1. Sc₃Co₂Al₄ (space group P6̄), spin polarisation off: LDA (remark: doubtful: it includes the strain energy of another functional's geometry) relative energy (reference: run with ferromagnetic initial moments) -14.21 meV per Co atom
2. CoAg2Al2 (space group R3m), spins alternating (11-20) planes: r2SCAN (remark: doubtful: it includes the strain energy of another functional's geometry) relative energy (reference: run with ferromagnetic initial moments) 112.7 meV per Co atom
3. CdCoF₅ (space group Immm), AFM, alternating (110) planes: BLYP+SOC (remark: doubtful: it includes the strain energy of another functional's geometry) relative energy (reference: run with ferromagnetic initial moments) -105.2 meV per Co atom
4. Co2B (space group I4/mcm), spins alternating (001) planes: AM05 (remark: doubtful: it includes the strain energy of another functional's geometry) relative energy (reference: run with ferromagnetic initial moments) 61.75 meV per Co atom